Calculated properties

compound; case; functional; remark; result
H-terminated Si(100)-(2×1) (one H per dimer atom); "C atom (in C7H9Mn; bonded to H, 2 C and Mn; one of 4 alike) of the adsorbed product of the step Si-H* + Mn(EtCp)2 → Si-Mn(EtCp)* + EtCpH, coverage 0.85 × 10¹⁴ cm⁻²"; PBEsol ΔSCF on r2SCAN+rVV10 geometries; "its lab check passed, but had no case like this; the product may have lower forms"; core-level C 1s binding energy (from the vacuum level of the adsorbate-free surface, calibrated to one measured line) 289.51 eV
gaseous Sn(O)H; name: hydridooxotin; G0W0@ωB97X-D3(BJ)//ωB97X-D3(BJ); not checked against measurements; "binding energy of occupied level 1 (counted from the highest, with levels of like energy grouped) 9.6 eV; binding energy of occupied level 2 (counted from the highest, with levels of like energy grouped) 9.7 eV; binding energy of occupied level 3 (counted from the highest, with levels of like energy grouped) 10.9 eV; binding energy of occupied level 4 (counted from the highest, with levels of like energy grouped) 11.5 eV; binding energy of occupied level 5 (counted from the highest, with levels of like energy grouped) 11.7 eV; binding energy of occupied level 6 (counted from the highest, with levels of like energy grouped) 12.0 eV"
initially bare TiN(100), then modified (N replaced by 3 Cl: 2.8 per nm²); recoil ejection of TiCl2 from the surface, kick along the outward normal to the group TiCl2 as a whole with ligands that it shared with its neighbours, which has 3 Ti-N and 5 Cl-Ti bonds to the surface and whose Ti lies 2.69 Å below the highest atom, 0.71 nm² cell at 0 K, one trajectory after a recoil of 11.29 eV; r2SCAN molecular dynamics; -; "force pulling the TiCl2 back (at 13.69 fs) 5.12 eV/Å; force pulling the TiCl2 back (at 27.9 fs) 4.41 eV/Å; force pulling the TiCl2 back (at 43.75 fs) 3.47 eV/Å; force pulling the TiCl2 back (at 60.03 fs) 2.38 eV/Å; force pulling the TiCl2 back (at 84.21 fs) 1.03 eV/Å; force pulling the TiCl2 back (at 108.21 fs) 0.57 eV/Å"
α-gallium nitride; Cd-Be pair (Cd_Ga–Beᵢ), defect charge of +1; r²SCAN; such values missed their lab check, which had only other elements; "initial-state Ga 2p binding-energy shift from the perfect crystal (mean over 2 atoms 2.0 Å from the defect's centre) 0.94 eV; initial-state Ga 2p binding-energy shift from the perfect crystal (one atom 2.2 Å from the defect's centre) 0.58 eV; initial-state Ga 2p binding-energy shift from the perfect crystal (mean over 2 atoms 3.9 Å from the defect's centre, the lower in value of 2 sorts there) 0.73 eV; initial-state Ga 2p binding-energy shift from the perfect crystal (one atom 3.9 Å from the defect's centre, the higher in value of 2 sorts there) 1.08 eV; initial-state Ga 2p binding-energy shift from the perfect crystal (one atom 4.8 Å from the defect's centre) 0.70 eV"
unpassivated clean AlSb(110) surface; "reaction PH2C(CH3)3(g) → PHC(CH3)3* + H* (dissociative adsorption; PHC(CH3)3 goes to the Al atom and H to the Sb atom) at two bonded surface atoms (bare Al and bare Sb), 1.61 nm² simulation cell"; r2SCAN+rVV10; this method missed its lab check on barriers; "activation barrier (from the adsorbed state) 1.56 eV; transition-state energy (relative to the separated reactants) 0.18 eV; reverse barrier 0.60 eV"
rhombohedral bismuth selenide; Zn interstitial (Znᵢ); HSE06; "a further charge may be stable; a lower state may be missing; this method missed its lab check"; "highest stable charge 2 e; lowest stable charge 0.00 e"
N at the coincidence-site interface formed by joining Cu(111) to Mo(110); one solute per 1.11 nm² of interface, lattice-matched at 10:8 surface cells with a 5.3° twist, mismatch strain of 0.3% and -1.7% taken up by Mo; PBEsol; "the same calculation in r2SCAN missed its lab check; an idealized interface, with no sites tried inside the Mo; the conductor would break within itself first"; Rice-Wang change in the work of separation per solute atom (negative if embrittling) (solute on the Cu fracture surface) 1.67 eV
Ge(111) surface with each topmost Ge atom bonded to one H atom; etch step (*Ge)Si(OH)3 + H2O(g) → *GeH + Si(OH)4(g) (H2O breaking the last Si-Ge back bond), lateral cell size: 1.25 nm²; r2SCAN+rVV10; its k-points omit Γ, so the gap may be too wide; lowest unoccupied level of the slab (after the step, with any gaseous product gone, relative to vacuum) -3.20 eV